r²SCAN+rVV10 predicts that a free-standing (011) film of 8 cation layers cut from polar orthorhombic (Pca21) ZrO2 (polar axis c, with 2 × (O replaced by 2 F) on each face per 38 Å² cell) (remark: not checked against measurements; it may have no barrier to the lower form; only metastable) has a Δd_1,2/d_bulk (cation layers counted from the positive-polarization face) of -6.0 %, a Δd_2,3/d_bulk (cation layers counted from the positive-polarization face) of 2.7 %, a Δd_3,4/d_bulk (cation layers counted from the positive-polarization face) of 0.4 %, a Δd_4,5/d_bulk (cation layers counted from the positive-polarization face) of 1.2 %, a Δd_5,6/d_bulk (cation layers counted from the positive-polarization face) of 0.2 % and a Δd_6,7/d_bulk (cation layers counted from the positive-polarization face) of 0.5 %.
detailed balance with unit sticking on r²SCAN+rVV10//rev-vdW-DF2 gives BH2N(C(CH3)(NCH3))(CH3)/Ru(10-11) (remark: the same calculation in rev-vdW-DF2 missed its lab check on binding energies) a log₁₀ of the desorption rate coefficient in s⁻¹ at 200 °C of -25.9, a log₁₀ of the desorption rate coefficient in s⁻¹ at 300 °C of -17.8 and a log₁₀ of the desorption rate coefficient in s⁻¹ at 400 °C of -12.1.
r²SCAN + a Boltzmann size-effect model gives L12 AuCu3 (Pm-3m) ((111) top surface, current in that plane and perpendicular to [10-1], single crystal with fully diffuse surfaces) (remark: not checked against measurements; its bulk resistivity comes from a calculation that missed its lab check) a thin-film resistivity at 295 K and 5 nm thickness of 12.5 μΩ-cm, a thin-film resistivity at 295 K and 10 nm thickness of 7.86 μΩ-cm and a thin-film resistivity at 295 K and 20 nm thickness of 5.50 μΩ-cm.
r²SCAN gives interstitial C at the coincidence interface of tetragonal MoSi2(110) with Ru(0001) (most stable site, one solute atom per 1.24 nm², matched at 7:19 surface cells, rotated by 4.2°, Ru strained by 1.6% and 1.3%) (remark: an idealized interface, with no sites tried inside the Ru) a solute-to-nearest-Ru distance for the C solute of 1.94 Å, a solute-to-nearest-Si distance for the C solute of 1.96 Å, a solute-to-nearest-Mo distance for the C solute of 2.08 Å, a Q_Bader(C solute) of -1.29 e and a carbon solute atomic volume from Voronoi analysis of 8.8 Å3.
PBEsol ΔSCF on r²SCAN+rVV10 geometries predicts that a C atom (bonded to N and 3 C) of intact adsorbed tBuNH2 on bare RuAl(110) surface (coverage 1.00 per nm²) (remark: not checked against measurements; the hole is probably overscreened in this small cell) has a core-level C 1s binding-energy shift (relative to C bonded to N and 3 C in gaseous tBuNH2, after adding the adsorbate-free surface's work function) of -0.21 eV.
r²SCAN predicts that brittle cleavage parallel to the (100) crystallographic plane of orthorhombic Si2Ti (Fddd) (C54 structure, axes b < a < c, cut between atomic planes 0.62 Å apart, with Si outermost on both sides) has a number of broken bonds per unit area of 49.1 per nm² and a longitudinal elastic constant normal to the plane of 328 GPa.
HSE06 (relaxed in HSE06) predicts that interstitial O2 in a-InGaZnO with In:Ga:Zn = 1:3:2 (at a site beside a void where it rests at charge 0 as a triplet O2 molecule, with O bonded to In at 2.39 Å, and O bonded to Zn at 2.41 Å, Fermi level at the conduction band minimum, against O2 gas) (remark: a learned potential made the glass; not checked against measurements, and a related check on crystals missed; without dispersion; one site in one model) has an energy of formation for charge state 0 of 1.68 eV, an energy of formation for charge state -1 of 0.43 eV and an energy of formation for charge state -2 of -0.48 eV.
RPBE on r²SCAN+rVV10 geometries predicts that one W atom on substrate-free graphene with a complex of one C vacancy and 3 N substitutionals on its rim sites (remark: the same calculation in r2SCAN+rVV10 missed its lab check) has a penetration transition-state energy vs. free atom of -2.28 eV and an energy change from an adatom on the pristine sheet to the transition state for crossing the sheet of -2.22 eV.